Calculations on the initial uptake of Ge2H6 with no inhibitor on dimerized Si(100) (2×1) with one Si-H bond on every dimer atom vs. a-SiO₂ with [OH] = 4.1 nm⁻² (10 Pa precursor partial pressure) with transition-state theory on HSE06-D3(BJ)//r²SCAN+rVV10 (no better than guessing on published processes) (remark: r2SCAN+rVV10 missed its lab check on sticking probabilities; first steps on ideal surfaces, not a film's selectivity; one patch of a glass that a learned potential made; the slab has a lower form; this approach missed its lab check on selectivity) yield a log10 of the ratio of the uptake rate on H-terminated Si to that on SiO₂ at 400 °C of -2.7, a log10 of the ratio of the uptake rate on H-terminated Si to that on SiO₂ at 500 °C of -2.2 and a log10 of the ratio of the uptake rate on H-terminated Si to that on SiO₂ at 600 °C of -2.0.